With DFT-PBEsol, we obtain for AlN:Mg,Zr (16.7 and 16.7 cat%, respectively), layered hexagonal structure with the layers fixed flat (epitaxially strained to the (0001) plane of the wurtzite phase at -2% biaxial strain, single Al32Mg8Zr8N48 SQS) (remark: not checked against measurements) an a-axis lattice constant of 3.186 angstrom and a c-axis lattice parameter of 4.634 angstrom.
Calculations on SiCl2I2 on the Si-terminated (110) surface of Mo5Si3 with rev-vdW-DF2 yield a ZPE change on adsorption of 0 eV, a q_Bader(ads) of -0.10 e, a change in work function due to adsorption of one adsorbate per 1.01 nm² of -0.39 eV and a highest adsorbate normal-mode frequency (harmonic approximation) of 545 cm-1.
Calculations on polar orthorhombic (Pca21) Hf0.5Zr0.5O2 with Mg on 3.12% of the cation sites, compensating vacancies on 1.56% of the O sites and uncompensated vacancies on 1.56% of the O sites (stress-free, one quasi-random Zr16Hf15MgO62 cell, uniform polarization reversal with oxygen crossing the cation planes, through Pbcm) with r²SCAN+rVV10 yield a cell volume per cation at the saddle point of 32.64 Å^3 and a computed energy band gap (at the transition state) of 1.51 eV.
With HSE06 on r²SCAN geometries, we obtain for an O atom (bonded to 1 Ga and 2 Zn; 2.96 Å from the defect) at an O vacancy holding one H (charge +1; as H on metal; the missing O was bonded to 1 Ga and 3 Zn; nearest metals Ga at 1.7 Å, Zn at 2.0 Å, Zn at 2.3 Å, Zn at 2.4 Å and Zn at 3.4 Å) in amorphous Ga-Zn oxide (Ga:Zn = 1:5) (remark: such values missed their lab check; a learned potential made the glass) a ¹⁷O C_Q of 4.10 MHz.